First-principles data

At the r2SCAN+rVV10, under hydrostatic pressure level, LuN2Nb [P63/mmc] shows a B (hydrostatic compression) of 266 GPa. According to r2SCAN, under hydrostatic pressure, stannite-type CuMn2InSe4 [I-42m] has a B (hydrostatic compression) of 56 GPa.